First-principles data

- pristine Cu(111), ordered monolayer of the phosphonic acid C11H25O3P (R-PO(OH)2 → RPO3H* + ½ H2, R = undecyl), 5.21 molecules per nm², 2 per cell: BEEF-vdW on rev-vdW-DF2 geometries (remark: not checked against measurements) reaction energy per molecule (from the uncoated surface and the gas, negative if favourable) -1.31 eV, work function of the uncoated surface 4.99 eV